formula  symmetry  functional  result
RbHg2F5  Cmcm  r2SCAN meta-GGA  shortest Hg–F distance 2.25 Å; shortest Rb–F distance 2.77 Å
Sr3Al2VO9  P-3m1  r2SCAN meta-GGA  shortest Al–O distance 1.88 Å; shortest V–O distance 1.88 Å; shortest Sr–O distance 2.68 Å
MnGa2Br8  C2/m  r²SCAN+U+rVV10  shortest Ga–Br distance 2.28 Å; shortest Mn–Br distance 2.68 Å
Ac5GaTe8  I-4  r²SCAN+rVV10  shortest Ga–Te distance 3.33 Å; shortest Ac–Te distance 3.34 Å